Computed values

rhombohedral Co7Mn2Se8 (R3m) | r²SCAN | largest atomic magnetic moment 4.33 Bohr magnetons | magnetic polarization J 0.10 T | spin polarization ratio at the Fermi energy (absolute value) 100 % | magnetic energy difference ΔE = E_other − EFM (lowest-energy other order) -138.6 meV per magnetic atom